Simulation summary

Mg8Rh3Au [C2/m]; DFT-PBEsol; volume: 17 Å³/atom
Ba2SH2 [P-3m1, No. 164]; DFT (LDA); direction-averaged hole mass m_h (harmonic mean): 0.584 m0
NbRh, film with its surfaces parallel to the (101) planes, approximately 11 Å thick; DFT-PBEsol; unit-cell edge length a: 2.832 Å; b: 4.758 Å; mean distance to the closest neighbouring atom: 2.648 Å; height difference Δz between the highest and lowest atoms: 9.241 Å
In2SeS [Pmn21, No. 31], (1 1 0) surface plane, slab thickness = 7.6 Å; optB86b-vdW; EA: 4.9 eV
WSi [P4/nmm]; DFT-PBEsol; electronic DOS in a window of about ±0.4 eV centered on the Fermi energy: 0.277 states/eV per atom
TiTaNiAu [P4mm, No. 99], (1 1 0) surface plane, slab thickness = 6.7 Å; DFT-r2SCAN; computed E_g: 0.0 eV
Hf3ZrPd4Ge4 [Cm, No. 8]; DFT-r2SCAN; ΔE_f: -0.8 eV per atom
tetragonal Zn2TiO4, Ga substitutional on Ti, 1 out of 4; DFT (LDA) (remark: doubtful: it includes the strain energy of another functional's geometry); energy of substitution: 5.1 eV
BaSnF6 [Fm-3m], (001) surface, 4.5 Å film; DFT-PBEsol; γ_surf: 0.3 J/m2
Ga2AlNAs2 [P3m1]; DFT-PBEsol; ΔE_f: -0.2 eV per atom
Li7TaO6 [R3, No. 146], Ge substitutional on Li (site 1 of 3), 1 out of 14; DFT-r2SCAN (remark: doubtful: two programs disagree under PBEsol); maximum spin magnetic moment on a single atom: 0.669 μ_B
Pb6S5Te [P-3m1, No. 164], neutral missing Pb atom (site 2 of 3), 36-atom host supercell; DFT-r2SCAN (remark: doubtful: the moment doesn't fit the electron count, so bands are partly filled on this k-mesh); total spin moment per cell: 1.711 μ_B; maximum spin magnetic moment on a single atom: 0.080 μ_B
HgZnSe2 [Cm, No. 8], (0 1 0) surface plane, slab thickness = 10.3 Å; DFT-PBEsol; valence band maximum below the vacuum level: 5.4 eV
KScS2 [R-3m, No. 166], As substitutional on S, 1 out of 14; vdW-DF; total spin moment per cell: 0.993 μ_B; maximum spin magnetic moment on a single atom: 0.507 μ_B
Zr5Te6 [P-3m1, No. 164], Nb substitutional on Zr (site 1 of 4), 1 out of 15; DFT-PBEsol; electronic DOS in a window of about ±0.4 eV centered on the Fermi energy: 0.640 states/eV per atom
MoSi2 [Pnma], (001) surface, 4.2 Å film; DFT-r2SCAN; E_vac − E_F: 3.8 eV [experiment: MoSi2 (I4/mmm): work function 4.73 eV]